An O atom (bonded to 3 In and 1 Zn; 3.96 Å from the defect) at interstitial H (charge +1; as a hydroxyl; nearest metals In at 2.5 Å, In at 2.6 Å, In at 2.6 Å, In at 2.9 Å and In at 3.1 Å) in amorphous In-Ga-Zn-O (In:Ga:Zn = 10:1:1) was studied in r²SCAN (remark: not checked against measurements; a learned potential made the glass; without the cell's charged background, about 0.2 eV higher per unit of positive charge; with the core hole its sign may differ), where its initial-state O 1s binding-energy shift (relative to its element's mean in the defect-free film) equals 0.28 eV and its initial-state O 1s binding-energy shift (relative to the same atom without the defect) equals 0.03 eV.
Within r²SCAN, an O atom (bonded to 2 Ga and 1 Zn; 2.34 Å from the defect) at an O vacancy (charge +2; the missing O was bonded to 4 Zn; nearest metals Zn at 2.1 Å, Zn at 2.4 Å, Zn at 2.5 Å, Zn at 2.9 Å and Ga at 3.0 Å) in a-Ga-Zn-O (cation ratio Ga:Zn = 1:2) (remark: not checked against measurements; a learned potential made the glass; includes a lasting rearrangement of the glass; without the cell's charged background, about 0.2 eV higher per unit of positive charge; with the core hole its sign may differ) is found to have an initial-state O 1s binding-energy shift (relative to its element's mean in the defect-free film) of 0.16 eV and an initial-state O 1s binding-energy shift (relative to the same atom without the defect) of 0.39 eV.
Within r²SCAN, an O atom (bonded to 2 In and 2 Zn; 2.77 Å from the defect) at interstitial H (charge -1; as H on metal; nearest metals Zn at 1.7 Å, In at 1.9 Å, In at 3.0 Å, In at 3.3 Å and Ga at 3.4 Å) in amorphous In-Ga-Zn-O (In:Ga:Zn = 3:1:1) (remark: not checked against measurements; a learned potential made the glass; usually not the lowest form at this charge; without the cell's charged background, about 0.2 eV higher per unit of positive charge; with the core hole its sign may differ) is found to have an initial-state O 1s binding-energy shift (relative to its element's mean in the defect-free film) of 0.52 eV and an initial-state O 1s binding-energy shift (relative to the same atom without the defect) of 0.06 eV.
Within r²SCAN, an O atom (neighbours Ga at 1.83 Å (which has 3 O), Zn at 1.99 Å (3 O), In at 2.13 Å (5 O); 2.75 Å from the defect) at an O vacancy holding one H (charge -1; as H on metal; the missing O was bonded to 1 In, 2 Ga and 1 Zn; nearest metals Ga at 1.9 Å, Ga at 2.2 Å, In at 2.3 Å, Ga at 2.9 Å and Zn at 3.0 Å) in low-density non-crystalline InGaZnO4 (mass density 4.75 g/cm³) (remark: not checked against measurements; a learned potential made the glass; metals trap two of the electrons, and in HSE06 such forms are almost never as stable as charge +1; without the cell's charged background, about 0.2 eV higher per unit of positive charge; with the core hole its sign may differ) is found to have an initial-state O 1s binding-energy shift (relative to its element's mean in the defect-free film) of -0.38 eV and an initial-state O 1s binding-energy shift (relative to the same atom without the defect) of -1.09 eV.
Within r²SCAN, an O atom (bonded to 1 In, 1 Ga and 1 Zn; 3.66 Å from the defect) at interstitial H (charge -1; as a hydroxyl; nearest metals Zn at 2.5 Å, Ga at 2.9 Å, In at 2.9 Å, Ga at 2.9 Å and In at 3.0 Å) in amorphous In-Ga-Zn-O (In:Ga:Zn = 3:1:2) (remark: not checked against measurements; a learned potential made the glass; it may ionize in a larger cell; metals trap two of the electrons, and in HSE06 such forms are almost never as stable as charge +1; without the cell's charged background, about 0.2 eV higher per unit of positive charge; with the core hole its sign may differ) is found to have an initial-state O 1s binding-energy shift (relative to its element's mean in the defect-free film) of 0.16 eV and an initial-state O 1s binding-energy shift (relative to the same atom without the defect) of 0.24 eV.
An O atom (bonded to 2 In and 2 Zn; 3.73 Å from the defect) at interstitial H (charge +1; as a hydroxyl; nearest metals Zn at 2.3 Å, In at 2.4 Å, In at 2.5 Å, Zn at 2.6 Å and In at 3.0 Å) in amorphous In-Ga-Zn oxide (In:Ga:Zn = 5:1:6) was studied in r²SCAN (remark: not checked against measurements; a learned potential made the glass; without the cell's charged background, about 0.2 eV higher per unit of positive charge; with the core hole its sign may differ), where its initial-state O 1s binding-energy shift (relative to its element's mean in the defect-free film) equals 0.19 eV and its initial-state O 1s binding-energy shift (relative to the same atom without the defect) equals 0.14 eV.
An O atom (bonded to 1 In and 3 Zn; 3.35 Å from the defect) at interstitial H (charge -1; as a hydroxyl; nearest metals Zn at 2.4 Å, Zn at 2.5 Å, In at 2.6 Å, Zn at 2.7 Å and In at 2.9 Å) in amorphous In-Zn oxide (In:Zn = 1:5) was studied in r²SCAN (remark: not checked against measurements; a learned potential made the glass; it may ionize in a larger cell; metals trap two of the electrons, and in HSE06 such forms are almost never as stable as charge +1; without the cell's charged background, about 0.2 eV higher per unit of positive charge; with the core hole its sign may differ), where its initial-state O 1s binding-energy shift (relative to its element's mean in the defect-free film) equals 0.22 eV and its initial-state O 1s binding-energy shift (relative to the same atom without the defect) equals -0.03 eV.
An O atom (bonded to 3 In and 1 Ga; 3.91 Å from the defect) at interstitial H (charge +1; as a hydroxyl; nearest metals Ga at 2.4 Å, In at 2.6 Å, In at 2.7 Å, In at 3.0 Å and Ga at 3.3 Å) in amorphous In-Ga-Zn oxide (In:Ga:Zn = 2:2:1) was studied in r²SCAN (remark: not checked against measurements; a learned potential made the glass; includes a lasting rearrangement of the glass; without the cell's charged background, about 0.2 eV higher per unit of positive charge; with the core hole its sign may differ), where its initial-state O 1s binding-energy shift (relative to its element's mean in the defect-free film) equals -0.13 eV and its initial-state O 1s binding-energy shift (relative to the same atom without the defect) equals 0.04 eV.
An O atom (bonded to 3 In and 1 Zn; 3.74 Å from the defect) at interstitial H (charge -1; as a hydroxyl; nearest metals In at 2.4 Å, Zn at 2.6 Å, In at 2.8 Å, In at 2.8 Å and In at 3.1 Å) in amorphous In-Ga-Zn-O (In:Ga:Zn = 4:1:1) was studied in r²SCAN (remark: not checked against measurements; a learned potential made the glass; metals trap two of the electrons, and in HSE06 such forms are almost never as stable as charge +1; includes a lasting rearrangement of the glass; without the cell's charged background, about 0.2 eV higher per unit of positive charge; with the core hole its sign may differ), where its initial-state O 1s binding-energy shift (relative to its element's mean in the defect-free film) equals -0.37 eV and its initial-state O 1s binding-energy shift (relative to the same atom without the defect) equals -0.18 eV.
Within r²SCAN, an O atom (bonded to 1 In and 3 Zn; 3.65 Å from the defect) at an O vacancy holding two H (charge +2; as one H on metal and a hydroxyl; the missing O was bonded to 2 In and 1 Zn; nearest metals Zn at 1.9 Å, In at 2.0 Å, In at 2.3 Å, In at 3.2 Å and In at 3.4 Å) in a-In-Zn-O (cation ratio In:Zn = 1:1) (remark: not checked against measurements; a learned potential made the glass; without the cell's charged background, about 0.2 eV higher per unit of positive charge; with the core hole its sign may differ) is found to have an initial-state O 1s binding-energy shift (relative to its element's mean in the defect-free film) of 0.43 eV and an initial-state O 1s binding-energy shift (relative to the same atom without the defect) of 0.05 eV.
Within r²SCAN, an O atom (bonded to 3 In; 2.67 Å from the defect) at interstitial H (charge +1; as a hydroxyl; nearest metals In at 2.6 Å, In at 2.6 Å, In at 2.7 Å, In at 3.1 Å and In at 3.3 Å) in glassy In2O3 (remark: not checked against measurements; a learned potential made the glass; without the cell's charged background, about 0.2 eV higher per unit of positive charge; with the core hole its sign may differ) is found to have an initial-state O 1s binding-energy shift (relative to its element's mean in the defect-free film) of 0.20 eV and an initial-state O 1s binding-energy shift (relative to the same atom without the defect) of 0.07 eV.
An O atom (bonded to 1 In and 2 Ga; 2.60 Å from the defect) at an O vacancy holding one H (charge -1; as H on metal; the missing O was bonded to 1 In, 1 Ga and 1 Zn; nearest metals In at 2.2 Å, In at 2.6 Å, Ga at 3.3 Å, Zn at 3.6 Å and Ga at 3.8 Å) in amorphous In-Ga-Zn-O (In:Ga:Zn = 2:1:1) was studied in r²SCAN (remark: not checked against measurements; a learned potential made the glass; it may ionize in a larger cell; metals trap two of the electrons, and in HSE06 such forms are almost never as stable as charge +1; includes a lasting rearrangement of the glass; without the cell's charged background, about 0.2 eV higher per unit of positive charge; with the core hole its sign may differ), where its initial-state O 1s binding-energy shift (relative to its element's mean in the defect-free film) equals -0.37 eV and its initial-state O 1s binding-energy shift (relative to the same atom without the defect) equals -0.67 eV.
Within r²SCAN, an O atom (bonded to 1 Ga and 2 Zn; 2.99 Å from the defect) (the higher in shift of 2 such) at an O vacancy holding one H (charge -1; as H on metal; the missing O was bonded to 2 Ga and 2 Zn; nearest metals Zn at 1.9 Å, Ga at 2.1 Å, Ga at 2.1 Å, Zn at 2.2 Å and Zn at 3.2 Å) in a-Ga-Zn-O (cation ratio Ga:Zn = 1:1) (remark: not checked against measurements; a learned potential made the glass; metals trap two of the electrons, and in HSE06 such forms are almost never as stable as charge +1; without the cell's charged background, about 0.2 eV higher per unit of positive charge; with the core hole its sign may differ) is found to have an initial-state O 1s binding-energy shift (relative to its element's mean in the defect-free film) of -0.18 eV and an initial-state O 1s binding-energy shift (relative to the same atom without the defect) of 0.04 eV.
Within r²SCAN, an O atom (bonded to 3 In and 1 Zn; 3.39 Å from the defect) at interstitial H (charge +1; as a hydroxyl; nearest metals Zn at 2.7 Å, In at 2.7 Å, In at 2.9 Å, Zn at 3.0 Å and In at 3.2 Å) in a-In-Zn-O (cation ratio In:Zn = 2:1) (remark: not checked against measurements; a learned potential made the glass; without the cell's charged background, about 0.2 eV higher per unit of positive charge; with the core hole its sign may differ) is found to have an initial-state O 1s binding-energy shift (relative to its element's mean in the defect-free film) of 0.67 eV and an initial-state O 1s binding-energy shift (relative to the same atom without the defect) of -0.05 eV.
An O atom (bonded to 1 In and 3 Zn; 3.73 Å from the defect) at an O vacancy holding two H (charge +2; as one H on metal and a hydroxyl; the missing O was bonded to 2 In and 2 Zn; nearest metals In at 2.2 Å, In at 2.6 Å, Zn at 2.7 Å, Zn at 3.0 Å and In at 3.8 Å) in amorphous In-Ga-Zn oxide (In:Ga:Zn = 2:1:2) was studied in r²SCAN (remark: not checked against measurements; a learned potential made the glass; the structure isn't a minimum in HSE06; without the cell's charged background, about 0.2 eV higher per unit of positive charge; with the core hole its sign may differ), where its initial-state O 1s binding-energy shift (relative to its element's mean in the defect-free film) equals 0.11 eV and its initial-state O 1s binding-energy shift (relative to the same atom without the defect) equals 0.29 eV.
An O atom (bonded to 3 Ga; 3.52 Å from the defect) (the lower in shift of 2 such) at an O vacancy (charge +2; the missing O was bonded to 3 Ga; nearest metals Ga at 1.9 Å, Ga at 2.0 Å, Ga at 2.1 Å, Ga at 2.7 Å and Ga at 2.9 Å) in glassy Ga2O3 was studied in r²SCAN (remark: not checked against measurements; a learned potential made the glass; without the cell's charged background, about 0.2 eV higher per unit of positive charge; with the core hole its sign may differ), where its initial-state O 1s binding-energy shift (relative to its element's mean in the defect-free film) equals -0.01 eV and its initial-state O 1s binding-energy shift (relative to the same atom without the defect) equals -0.43 eV.
Within r²SCAN, an O atom (neighbours Ga at 1.86 Å (which has 4 O), Ga at 1.88 Å (4 O), Ga at 1.89 Å (4 O)) in amorphous In-Ga-Zn-O (In:Ga:Zn = 1:3:2) (quenched structure 4, no defects) (remark: not checked against measurements; a learned potential made the glass) is found to have an initial-state O 1s binding-energy shift (relative to its element's mean in the defect-free film) of 0.76 eV.
Within r²SCAN, an O atom (bonded to 3 In; 3.50 Å from the defect) at an O vacancy (charge 0; the missing O was bonded to 1 In and 3 Ga; nearest metals In at 1.8 Å, Ga at 2.0 Å, Ga at 2.3 Å, Ga at 2.3 Å and Zn at 3.5 Å) in amorphous In-Ga-Zn oxide (In:Ga:Zn = 2:3:1) (remark: not checked against measurements; a learned potential made the glass; with the core hole its sign may differ) is found to have an initial-state O 1s binding-energy shift (relative to its element's mean in the defect-free film) of -0.48 eV and an initial-state O 1s binding-energy shift (relative to the same atom without the defect) of -0.04 eV.
Within r²SCAN, an O atom (bonded to 2 In and 1 Ga; 2.71 Å from the defect) at interstitial H (charge -1; as H on metal; nearest metals Ga at 1.6 Å, Ga at 2.5 Å, Ga at 2.5 Å, In at 2.9 Å and Ga at 3.2 Å) in a-In-Ga-O (cation ratio In:Ga = 1:1) (remark: not checked against measurements; a learned potential made the glass; usually not the lowest form at this charge; without the cell's charged background, about 0.2 eV higher per unit of positive charge; with the core hole its sign may differ) is found to have an initial-state O 1s binding-energy shift (relative to its element's mean in the defect-free film) of -0.33 eV and an initial-state O 1s binding-energy shift (relative to the same atom without the defect) of -0.03 eV.
Within r²SCAN, an O atom (bonded to 2 In and 1 Ga; 2.52 Å from the defect) at an O vacancy holding one H (charge -1; as H on metal; the missing O was bonded to 3 In and 1 Ga; nearest metals Ga at 1.6 Å, In at 1.7 Å, In at 2.3 Å, In at 2.5 Å and Ga at 3.7 Å) in amorphous In-Ga-Zn oxide (In:Ga:Zn = 3:2:1) (remark: not checked against measurements; a learned potential made the glass; it may ionize in a larger cell; metals trap two of the electrons, and in HSE06 such forms are almost never as stable as charge +1; without the cell's charged background, about 0.2 eV higher per unit of positive charge; with the core hole its sign may differ) is found to have an initial-state O 1s binding-energy shift (relative to its element's mean in the defect-free film) of -0.15 eV and an initial-state O 1s binding-energy shift (relative to the same atom without the defect) of -0.09 eV.
An O atom (bonded to 2 Ga and 1 Zn; 2.93 Å from the defect) at an O vacancy holding one H (charge +1; as H on metal; the missing O was bonded to 1 Ga and 3 Zn; nearest metals Ga at 1.7 Å, Zn at 2.1 Å, Zn at 2.4 Å, Zn at 2.8 Å and Zn at 3.3 Å) in amorphous In-Ga-Zn-O (In:Ga:Zn = 1:3:6) was studied in r²SCAN (remark: not checked against measurements; a learned potential made the glass; without the cell's charged background, about 0.2 eV higher per unit of positive charge; with the core hole its sign may differ), where its initial-state O 1s binding-energy shift (relative to its element's mean in the defect-free film) equals 0.35 eV and its initial-state O 1s binding-energy shift (relative to the same atom without the defect) equals 0.06 eV.
An O atom (bonded to 1 In and 3 Zn; 3.37 Å from the defect) at interstitial H (charge -1; as H on metal; nearest metals Zn at 1.7 Å, Ga at 1.7 Å, Zn at 2.9 Å, Zn at 3.0 Å and In at 3.3 Å) in amorphous In-Ga-Zn-O (In:Ga:Zn = 1:1:2) was studied in r²SCAN (remark: not checked against measurements; a learned potential made the glass; usually not the lowest form at this charge; includes a lasting rearrangement of the glass; without the cell's charged background, about 0.2 eV higher per unit of positive charge; with the core hole its sign may differ), where its initial-state O 1s binding-energy shift (relative to its element's mean in the defect-free film) equals 0.14 eV and its initial-state O 1s binding-energy shift (relative to the same atom without the defect) equals 0.39 eV.
An O atom (bonded to 1 In and 2 Ga; 3.98 Å from the defect) at an O vacancy (charge 0; the missing O was bonded to 1 Ga and 3 Zn; nearest metals Zn at 1.5 Å, Zn at 1.6 Å, Zn at 1.6 Å, Ga at 2.7 Å and In at 3.5 Å) in amorphous In-Ga-Zn-O (In:Ga:Zn = 1:2:1) was studied in r²SCAN (remark: not checked against measurements; a learned potential made the glass; with the core hole its sign may differ), where its initial-state O 1s binding-energy shift (relative to its element's mean in the defect-free film) equals -0.11 eV and its initial-state O 1s binding-energy shift (relative to the same atom without the defect) equals 0.09 eV.
Within r²SCAN, an O atom (bonded to 1 In and 2 Zn; to 1 In, 1 Ga and 2 Zn without the defect; 2.80 Å from the defect) at an O vacancy holding one H (charge +1; as H on metal; the missing O was bonded to 1 In, 1 Ga and 1 Zn; nearest metals Ga at 1.9 Å, Zn at 2.3 Å, In at 2.6 Å, Zn at 3.0 Å and In at 3.5 Å) in amorphous In-Ga-Zn-O (In:Ga:Zn = 4:2:3) (remark: not checked against measurements; a learned potential made the glass; without the cell's charged background, about 0.2 eV higher per unit of positive charge; with the core hole its sign may differ) is found to have an initial-state O 1s binding-energy shift (relative to its element's mean in the defect-free film) of -0.58 eV and an initial-state O 1s binding-energy shift (relative to the same atom without the defect) of -0.01 eV.
Within r²SCAN, an O atom (bonded to 2 In and 1 Ga; 2.84 Å from the defect) at an O vacancy (charge 0; the missing O was bonded to 2 In and 1 Ga; nearest metals Ga at 1.6 Å, In at 2.0 Å, In at 2.2 Å, Ga at 3.0 Å and In at 3.5 Å) in a-In-Ga-O (cation ratio In:Ga = 3:1) (remark: not checked against measurements; a learned potential made the glass; with the core hole its sign may differ) is found to have an initial-state O 1s binding-energy shift (relative to its element's mean in the defect-free film) of 0.26 eV and an initial-state O 1s binding-energy shift (relative to the same atom without the defect) of 0.17 eV.